Simulation summary

CoZnSn (100) (Ama2, no. 40), 10.3 Å slab
functional: DFT-LDA
remark: doubtful: it includes the strain energy of another functional's geometry
surface energy: 1.4 J/m2

Pb7SnSe3Te5 (P1, no. 1), Sb dopant on a Pb site (Sb_Pb) (site 2 of 7), 1 of 14 replaced
functional: rSCAN
calculated widest gap near the Fermi level: 0.405 eV
calculated gap between filled and empty levels: 0.000 eV

ScAs3S6 (P2_1/m, no. 11), P dopant on a S site (P_S) (site 2 of 6), 1 of 24 replaced
functional: r²SCAN+D3(BJ)-ATM
remark: doubtful: it includes the strain energy of another functional's geometry
substitution energy: 1.4 eV

Hf2Ni2Ga, (101) film, about 12 Å thick (on the ordered crystal's own axes), with Co for the outermost Ni
functional: HSE06 hybrid DFT
work function: 3.5 eV

Hf2RuAl3 (R-3m, no. 166), neutral interstitial C atom (C_i), 24 atoms/cell
functional: DFT-LDA
density of states within about 0.4 eV of the Fermi level: 0.680 states/eV per atom

Y5Hf3N8 (R-3m, no. 166), neutral N vacancy (V_N) (next to 3 Hf and 3 Y), 32 atoms/cell
functional: r2SCAN meta-GGA
mean outward shift of the defect site's first shell of neighbours: 0.056 Å
largest shift of a host atom: 0.076 Å

rock salt HfN, Cd dopant on a Hf site (Cd_Hf), 3.7% Cd substitution
functional: MS1
density of states within about 0.4 eV of the Fermi level: 0.266 states/eV per atom

MgHf12Al3 (P4/mmm, no. 123), neutral Mg-on-Al antisite defect (Mg_Al) (site 1 of 2), 32 atoms/cell
functional: TM
density of states within about 0.4 eV of the Fermi level: 0.806 states/eV per atom

skutterudite PrFe4As12, neutral native Fe interstitial (Fe_i), 34 atoms/cell
functional: vdW-DF2
remark: doubtful
net spin moment of the cell: 0.614 μB
largest spin moment on one atom: 2.081 μB

YNb2B6, (10-10) film, about 14 Å thick ({11-20} on the underlying hexagonal axes), with Ta for the outermost Nb
functional: r2SCAN meta-GGA
work function: 5.2 eV

1T'-WTe2 (P2_1/m, no. 11), two-dimensional structure, 4L
functional: HSE06+D3(BJ)
calculated band gap: 0.0 eV
expt.: WTe2 (1T', 6-layer polytype): band gap = 0.06 eV (quantum spin Hall monolayer on bilayer graphene/6H-SiC, scanning tunneling spectroscopy)

Y2LuScO6 (010) (P2_1/c, no. 14), 8.2 Å slab
functional: r2SCAN meta-GGA
surface energy: 1.5 J/m2

ε-Ti2N (P42/mnm), V substituting for Ti, 25% V
functional: r2SCAN meta-GGA
lattice constant a: 4.868 Å
lattice constant c: 2.987 Å
mean distance from the doped site to its 3 nearest neighbours: 1.998 Å
change in volume per atom: -3.865 %

ZnGa2S4 (P-42m, no. 111), As dopant on a S site (As_S), 1 of 16 replaced
functional: DD-r²SCANH
calculated widest gap near the Fermi level: 2.178 eV
calculated gap between filled and empty levels: 2.178 eV
net spin moment of the cell: 1 μB
largest spin moment on one atom: 0.435 μB

Co2AlSi (110) (P4/mmm, no. 123), 7.6 Å slab
functional: r2SCAN meta-GGA
density of states within about 0.2 eV of the Fermi level: 0.815 states/eV per atom

SnSiO4 (Cmmm), Bi substituting for Si, 1 in 4
functional: PET-OMat-S (machine-learned potential)
substitution energy: 5.6 eV

CsErS2 (R-3m), (11-20) surface, 8.1 Å film
functional: DFT (PBEsol)
remark: doubtful: the run may have ended in a false, metastable or unconverged electronic or spin state
surface energy: 0.6 J/m2

La2RuN3 (Immm, no. 71), S dopant on a N site (S_N) (next to 2 Ru), 1 of 15 replaced
functional: r2SCAN meta-GGA
remark: doubtful
substitution energy: 0.3 eV

TiMo2SiC4 (11-20) (P3m1, no. 156), 6.6 Å slab
functional: HSE06 hybrid DFT
calculated smallest direct gap: 0.308 eV

Ni5Si3 (P6_3/mcm, no. 193), neutral Ni vacancy (V_Ni) (5-fold site), supercell size: 32 atoms, chemical potential limit: Ni-rich
functional: r²SCAN+rVV10
formation energy: 1.1 eV

V3CrMn (001) (Cmcm, no. 63), 6.1 Å slab
functional: r2SCAN meta-GGA
mean distance to the nearest neighbour: 2.410 Å
distance between the film's outermost nuclei: 4.061 Å
shortest distance between two atoms: 2.361 Å

NiCu2Al2, (0001)-oriented film, film thickness ~10 Å, plane indexed on the ordered lattice, Mn replacing the outermost Al atoms
functional: DFT (PBEsol)
mean distance to the nearest neighbour: 2.511 Å
height between the outermost atoms: 7.952 Å
distance from a replaced site to the nearest atom of the rest of the film: 2.559 Å

Co2Ni3Pd3 (P2/m, no. 10)
functional: MACE-MPA-0 (machine-learned potential)
formation energy: 0.0 eV/atom

BaPb3SeS3 (I4/mmm, no. 139)
functional: r2SCAN meta-GGA
electron effective mass: 0.19 m_e